Calculated properties

CF bound to hydroxylated α-Al₂O₃(0001), areal density of bridging OH 15.3/nm², coverage 0.73 per nm², intact by r2SCAN+rVV10 (remark: not checked against measurements) => electronic adsorption energy ΔE_ads, exothermic negative -1.12 eV
cobalt substituting for zinc at the 180-degree domain wall on (21-30) in wurtzite ZnO, an IDB* with a kink every 2½ cells, whose step moves those kinks, charge 0, one defect per 89 Å² of wall by r2SCAN+rVV10 (remark: not checked against measurements) => energy barrier for the DW to step through the point defect, easy direction of motion 0.541 eV, activation energy for the domain wall to step through the defect (harder direction) 0.542 eV, maximum cumulative energy rise as the domain wall passes the defect, easier direction 0.541 eV, maximum cumulative energy rise as the domain wall passes the defect, harder direction 0.545 eV, barrier to domain-wall motion in the defect-free reference, same wall area 0.491 eV
surface reaction CH₃CH(ad) → CH₃(ad) + CH(ad) on Si-terminated MoSi₂(10-11) (hexagonal phase) by r2SCAN+rVV10//rev-vdW-DF2 (remark: the same calculation in rev-vdW-DF2 missed its lab check) => activation energy from the adsorbed reactant 1.91 eV
rock salt Al0.75Sc0.25N with Gd on 12.5% of the cation sites, stress-free, one quasi-random Al30Sc12Gd6N48 cell by r²SCAN (remark: not checked against measurements) => lattice parameter a 4.350 Å
α-cristobalite SiO2(101) with 4.9 single silanols per nm², surface O atom (bonded to Si, and to Mo of the adsorbate; 0.5 Å below the adsorbate-free surface's top heavy atom) beside the adsorbed product of the step O-Mo(NtBu)2(NMe2)* + H2O → O-Mo(NtBu)2(OH)* + HNMe2 (earlier: Mo(NtBu)2(NMe2)2 binds at O-H and loses NMe2 as HNMe2), coverage 0.61 per nm² by r2SCAN+rVV10 (remark: the product may have lower forms) => bonded O–Si distance 1.61 Å, surface–adsorbate O–Mo bond length 1.91 Å
short-circuited RuAl(110)/wurtzite AlN(0001)/RuAl(110) capacitor, 8 cation planes thick, CsCl-type RuAl strained to fit the film, abrupt single-domain model by PBEsol on r2SCAN+rVV10 geometries (remark: the same calculation in HSE06 missed its lab check; the electrode is strained by up to 6.2%; an electrode reconstructed) => n-type Schottky barrier with polarisation pointing away from the interface 2.20 eV, n-type Schottky barrier with polarisation pointing towards the interface 2.50 eV, Φp (P pointing away from the interface) 2.03 eV, depth of the valence-band maximum below the electrode Fermi level (P toward the interface) 1.73 eV
monoclinic HfO₂ (space group No. 14), hydrogen-fluorine pair (Hᵢ–Fᵢ), net spin 1 μB at charge +1 and 0 μB at charge 0 by DD-r2SCAN + one-dimensional multiphonon theory with HSE06 coupling (remark: the host also self-traps holes; from an extrapolated curve; near or past the s-wave limit, so it only shows fast capture; such values missed their lab check badly, and real capture can be far faster) => direct MPE hole capture cross section at 300 K (initial charge 0) 2e-14 cm²
yttrium-doped wurtzite Al₀.₇₅Sc₀.₂₅N (16.7% of cation sites), (0001) film at +3% biaxial strain, one quasi-random Al28Sc12Y8N48 cell, uniform polarization reversal through the layered hexagonal structure by r²SCAN => switched charge density along c divided by two (Ps) 80.1 μC cm⁻²
the aqueous cleavage of the Ti-O bond of Ti(OH)3-OSi(OH)3 (a cluster model of a silicate of Ti) by OH⁻, 3 further explicit waters, etchant at 1 mol/L, hydrolysis by PBE0-D3(BJ)/SMD//B3LYP-D4 (remark: this method missed its lab check; the change with temperature is unreliable; the vibrations don't confirm a saddle; the metal has fewer neighbors than in many solids, so may react far more easily than its film; the metal may hold too few waters; ωB97M-V's barriers on metals are below measured ones; forms with a further bridge, which can be much lower, were left out) => log₁₀(k_TST/s⁻¹) per bond (80 °C, [etchant] = 1 M) 5.8
reaction Mo(CH2CHCH2)Cp(CO)2* + H* → Mo(CH2CHCH2)(CO)2* + CpH* on Mo(321) by rev-vdW-DF2 (remark: this method missed its lab check; the barrier may be far too high, as the path may not begin at the reactant's lowest pose; only an estimate, as no saddle converged) => Ea relative to separately adsorbed reactants 2.98 eV
H absorbed interstitially just under the Al-terminated RuAl(100) surface, the most weakly bound atom of an adsorbed layer of 9.8 H atoms/nm² (7 per cell), with the others left on the surface, most stable site up to 2.15 Å deep by rev-vdW-DF2 => largest shift in a host atom's position caused by all hydrogen atoms in the cell 0.29 Å, total host strain energy E_strain from all H atoms in the cell 0.97 eV
monoclinic InGaZnO₄ (space group No. 10), gallium interstitial, Ga and Zn ordered in rows, charge +2, spin 1/2, about Cs symmetry, nucleus: O with 1 Ga at 2.00 Å and 3 In at 2.12 to 2.21 Å, 2.12 Å from the atom with the most spin by PBEsol on HSE06 geometries (remark: this charge is never the stable one) => a_iso(¹⁷O) -54.2 MHz, ¹⁷O dipolar hyperfine coupling T (A∥ = a_iso + 2T) -7.54 MHz, oxygen-17 quadrupole coupling constant (QCC) -1.54 MHz, integrated spin magnetization in the atom's Voronoi volume 0.055 electrons